Calculations on ordered GeTe0.125Se0.875 in P-1, No. 2 with the study of doping limits (r²SCAN+rVV10, against HSE06's band edges) yield a CBM energy minus n-type Fermi-level pinning energy of 0.45 eV and a p-type Fermi-level pinning energy above the valence-band maximum of -0.28 eV.

With r²SCAN+rVV10, we obtain for neutral V_Sc in Sc4GeSe3 in Pm-3m, No. 221 a net moment change per monovacancy (ΔM_vac) of 0.00 Bohr magnetons.

With r²SCAN+rVV10, we obtain for CdZnSn2As4 in I-4 a bulk elastic modulus of 61 GPa.

With RPBE, we obtain for MnNb3S6(0001) surface in P6322, No. 182 a DFT-RPBE adsorption energy E_ad of molecularly adsorbed CO2 of -0.20 eV.